DFT results

Task: estimate the transition-state theory on RPBE with r2SCAN+rVV10's prefactor result for a single Pt atom adsorbed on Al(111) at a biaxial strain of −3% (remark: not checked against measurements; the prefactor is assumed, and may be tenfold off).
Answer: surface exchange rate per path for the adatom at 25 °C 73000 s⁻¹, surface exchange rate per path for the adatom at 100 °C 2.4e+06 s⁻¹, surface exchange rate per path for the adatom at 250 °C 1.2e+08 s⁻¹ and surface exchange rate per path for the adatom at 400 °C 1.1e+09 s⁻¹

Task: estimate the transition-state theory on r2SCAN+rVV10 result for a lone Zn ad-atom on Au(111) (remark: this method missed its lab check on barriers; the prefactor is assumed, and may be tenfold off).
Answer: surface exchange rate per path for the adatom at 25 °C 720 s⁻¹, surface exchange rate per path for the adatom at 100 °C 58000 s⁻¹, surface exchange rate per path for the adatom at 250 °C 8.5e+06 s⁻¹ and surface exchange rate per path for the adatom at 400 °C 1.4e+08 s⁻¹

Q: What does transition-state theory on RPBE with r2SCAN+rVV10's prefactor give for a single Cu adatom on Cu(100) with a 3:1 Cu:Ta mixed surface layer (remark: not checked against measurements; the adatom is partly embedded, or the surface buckles under it; the added element's arrangement is assumed; the prefactor is assumed, and may be tenfold off)?
A: The surface exchange rate per path for the adatom at 25 °C is 8.1e+08 s⁻¹, the surface exchange rate per path for the adatom at 100 °C is 4.5e+09 s⁻¹, the surface exchange rate per path for the adatom at 250 °C is 3.2e+10 s⁻¹ and the surface exchange rate per path for the adatom at 400 °C is 9.6e+10 s⁻¹.